Calculated properties

BiGaO3 (100) (Pcca) covered by HfO2 (001) (Pbca), fit 2; r2SCAN+rVV10; work of separation: 2.25 J/m²; shortest distance across: 2.06 Å; interface dipole: 2.17 eV
BaSe (100) (Fm-3m) covered by TaB2 (10-11) (P6/mmm); r2SCAN+rVV10 (remark: this method failed a lab check: work of separation); work of separation: 0.719 J/m²
Si (100) (Fd-3m) covered by HoNiSb (100) (F-43m), fit 2; r2SCAN+rVV10; work of separation: 2.28 J/m²; shortest distance across: 2.20 Å; interface dipole: -1.16 eV
Pm-3n Nb3Ge(110) on Fm-3m Cu(100), fit 3; r2SCAN+rVV10; work of separation: 3.82 J/m²; shortest distance across: 2.57 Å; contact potential: -0.891 eV
In2Ge2O7 (110) (C2/m) covered by SrPd2 (111) (Fd-3m); r2SCAN+rVV10 (remark: this method failed a lab check: work of separation); work of separation: 1.75 J/m²
BaZnOS (010) (Cmcm) covered by Al (100) (Fm-3m); r2SCAN+rVV10 (remark: this method failed a lab check: work of separation); work of separation: 0.513 J/m²
CeO2 (111) (Fm-3m) covered by InSe (0001) (R3m); r2SCAN+rVV10; work of separation: 0.416 J/m²; shortest distance across: 3.39 Å; interface dipole: -0.384 eV
bismite-type Bi2O3 (−101)/Au (111) interface; r2SCAN+rVV10 (remark: this method failed a lab check: a work of adhesion's change between two substrates); work of separation: 0.690 J/m²; work of adhesion (at most twice the metal's surface energy): 0.695 J/m²; contact angle: 116 degrees
NaMgF3 (001) (Pnma) covered by GaSb (110) (F-43m); r2SCAN+rVV10; work of separation: 0.364 J/m²; shortest distance across: 1.95 Å; interface dipole: 0.657 eV
NaBr (100) (Fm-3m) covered by MgO (100) (Fm-3m), fit 2; r2SCAN+rVV10; work of separation: 0.285 J/m²; shortest distance across: 2.65 Å; interface dipole: -0.00222 eV
Si (110) (Fd-3m) covered by BaTiO3 (110) (P4mm), fit 2; r2SCAN+rVV10; work of separation: 1.92 J/m²; shortest distance across: 1.69 Å; interface dipole: -1.29 eV
ScPdSb (110) (F-43m) covered by CaTiO3 (001) (Pnma); r2SCAN+rVV10; work of separation: 1.53 J/m²; shortest distance across: 1.97 Å; interface dipole: -0.680 eV
Pm-3m LaZn(110) on Fd-3m La2Hf2O7(110); r2SCAN+rVV10 (remark: this method failed a lab check: work of separation); work of separation: 1.12 J/m²
Sm2O2Te (101) (I4/mmm) covered by NaMgAs (101) (P4/nmm); r2SCAN+rVV10; work of separation: 1.00 J/m²; shortest distance across: 1.91 Å; interface dipole: 0.510 eV
Sr3BiN (110) (Pm-3m) covered by InAs (110) (F-43m); r2SCAN+rVV10; work of separation: 0.604 J/m²; shortest distance across: 3.05 Å; interface dipole: 2.11 eV
F-43m SiGe(110) on F-43m SiC(110); r2SCAN+rVV10; work of separation: 3.01 J/m²; shortest distance across: 1.88 Å; interface dipole: 0.187 eV
TaN-terminated ε-Fe2N-type Ta2N (−12−11)/Pb (001) interface; r2SCAN+rVV10; work of separation: 1.81 J/m²; work of adhesion (at most twice the metal's surface energy): 0.933 J/m²; contact angle: 0 degrees; spacing: 2.35 Å
R-3 CrCl3(0001) on P63/m Ba4Ta2O9(0001); r2SCAN+rVV10; work of separation: 0.249 J/m²; shortest distance across: 3.40 Å; interface dipole: 1.78 eV
Pd2Ge (10-10) (P-62m) covered by Y4C5 (110) (Pbam); r2SCAN+rVV10; work of separation: 2.68 J/m²; shortest distance across: 2.14 Å; contact potential: -0.874 eV
Be2C (111) (Fm-3m) covered by Hf (0001) (P63/mmc); r2SCAN+rVV10 (remark: this method failed a lab check: work of separation); work of separation: 3.15 J/m²
BaTiO3 (100) (P4mm) covered by TlErS2 (0001) (R-3m); r2SCAN+rVV10; work of separation: 0.249 J/m²; shortest distance across: 2.90 Å; interface dipole: 0.902 eV
BaAl2O4 (0001) (P6322) covered by InGaSb2 (100) (P-4m2) [zincblende (110)]; r2SCAN+rVV10; work of separation: 0.642 J/m²; shortest distance across: 2.29 Å; interface dipole: 0.719 eV
La2Hf2O7 (110) (Fd-3m) covered by NdHg (110) (Pm-3m); r2SCAN+rVV10 (remark: this method failed a lab check: work of separation); work of separation: 1.19 J/m²
Dy2O2Te (101) (I4/mmm) covered by Nd2O2Te (101) (I4/mmm), fit 2; r2SCAN+rVV10; work of separation: 2.52 J/m²; shortest distance across: 2.21 Å; interface dipole: -0.552 eV